DFT results

## aqueous HF2⁻ scission of the Si-O bond of Si(OH)2-O within the cyclic cluster Si(OH)2O(SiH2O)4, a SiO2 model, 3 extra explicit H2O, [etchant] = 1 M, associative pathway
ωB97M-V/SMD//B3LYP-D4 results
remark: this method missed its lab check; no saddle was found, so a constrained structure stands in for it
electronic energy ΔEel of the second TS (H transfer with rupture of the Si–O bond) referenced to the infinitely separated reactants: -25.9 kJ mol⁻¹

## amorphous In-Ga oxide (In:Ga = 2:1), H atom (neighbours In at 1.75 Å (which has 6 O); nearest O at 2.49 and 2.55 Å) at interstitial H (charge -1; as H on metal; nearest metals In at 1.7 Å, Ga at 2.6 Å, In at 2.8 Å, In at 3.0 Å and In at 3.4 Å)
HSE06 on r2SCAN geometries results
remark: such values missed their lab check, which had only other elements; a learned potential made the glass; usually not the lowest form at this charge; includes a lasting rearrangement of the glass
nuclear quadrupole coupling constant C_Q of ²H: 0.060 MHz
η (EFG): 0.06

## a-InGaZnO (In:Ga:Zn = 3:1:1), In atom (bonded to 5 O; 2.57 Å from the defect) at interstitial H (charge -1; as a hydroxyl; nearest metals Ga at 2.5 Å, In at 2.6 Å, In at 2.7 Å, Zn at 2.8 Å and In at 2.8 Å)
HSE06 on r2SCAN geometries results
remark: such values missed their lab check, which had only other elements; a learned potential made the glass; it may ionize in a larger cell; metals trap two of the electrons, and in HSE06 such forms are almost never as stable as charge +1
¹¹⁵In quadrupolar coupling constant C_Q: 284 MHz

## Au(100) surface carrying 8.9 adsorbed chlorine atoms per nm², with no termination before adsorption, reaction Cl(g) → Cl(surface), 1.34 nm² surface cell
r2SCAN+rVV10 results
remark: this method missed its lab check; a rebuilt layer, which a real surface needn't reach
mean ΔE_rxn from zero up to this coverage: -2.48 eV

## β-Si3N4(0001) terminated with 6.0 NH2 and 6.0 NH groups per nm², reaction N-H* + BMe3 → N-BMe2* + CH4 (first ligand exchange), 1.50 nm² supercell
transition-state theory on HSE06-D3(BJ)//r2SCAN+rVV10 with a ωB97M-V cluster correction results
remark: r2SCAN+rVV10 missed its lab check on barriers
base-10 logarithm of the forward reaction rate (s⁻¹ per vacant site) for the gaseous reactant at 1 Torr and 100 °C: -11.0
base-10 logarithm of the forward reaction rate (s⁻¹ per vacant site) for the gaseous reactant at 1 Torr and 200 °C: -8.8
base-10 logarithm of the forward reaction rate (s⁻¹ per vacant site) for the gaseous reactant at 1 Torr and 300 °C: -7.4
base-10 logarithm of the forward reaction rate (s⁻¹ per vacant site) for the gaseous reactant at 1 Torr and 400 °C: -6.4
log_10 k(100 °C) for barrier crossing by the adsorbed reactant (k in s⁻¹): -7.8
log_10 k(200 °C) for barrier crossing by the adsorbed reactant (k in s⁻¹): -3.3

## clean InP(110) slab, surface P atom (bonded to H and 3 In; 0.4 Å below the adsorbate-free surface's top heavy atom) beside the adsorbed product of the step H2O → OH* + H* (H2O dissociates at a bond to H), surface concentration Γ = 0.68 nm⁻²
HSE06 ΔSCF on r2SCAN+rVV10 geometries results
remark: its lab check passed, but had no case like this; the product may have lower forms
EB(P 2p3/2) (adsorbate-free surface E_vac = 0, calibrated to one experimental line): 134.05 eV
XPS chemical shift of P 2p3/2 from the substrate component: 0.71 eV

## amorphous Ga-Zn-O with Ga:Zn = 1:2, Ga atom (bonded to 4 O at 1.80 to 1.88 Å) (the 2nd highest in coupling of 3 such), defect-free quenched configuration #4
LAK on r2SCAN geometries results
remark: such values missed their lab check; a learned potential made the glass
⁷¹Ga quadrupole coupling constant (C_Q): 14.5 MHz

## baddeleyite-type hafnium(IV) oxide, niobium replacing hafnium adjacent to lanthanum replacing hafnium, charge +2, spin 1, about C1 symmetry, nucleus: O with 3 Hf at 2.13 to 2.16 Å, 1 O at 2.36 Å and 1 La at 2.37 Å, 2.36 Å from the atom with the most spin
PBEsol on HSE06 geometries results
a_iso(¹⁷O): -2.04 MHz
anisotropic part b of the ¹⁷O hyperfine interaction (A∥ = a_iso + 2b): -5.65 MHz
spin density integrated over the atom's Voronoi cell: 0.070 electrons